DFT results

elementary step SiF2N(CH3)2* + * → N(CH3)2* + SiF2* on Si-terminated Mo5Si3(110) by rev-vdW-DF2 -> r(N···Si) of the scissile bond in the transition structure 2.89 angstrom, magnitude of the TS imaginary frequency with the slab atoms held fixed 137 cm^-1, net adsorbate charge at the transition state from Bader analysis -0.77 e, ZPE correction to the forward barrier -0.07 eV
dissociation of adsorbed SiH3N(CH3)2 into adsorbed N(CH3)2 and SiH3 on Si-terminated NiSi2(111) with 8.7 preadsorbed Cl atoms per nm², simulation cell of 1.15 nm² in the surface plane by rev-vdW-DF2 (remark: the surface itself rearranges) -> r(N···Si) of the scissile bond in the transition structure 2.14 angstrom, magnitude of the TS imaginary frequency with the slab atoms held fixed 202 cm^-1, net adsorbate charge at the transition state from Bader analysis -0.13 e, ZPE correction to the forward barrier 0.06 eV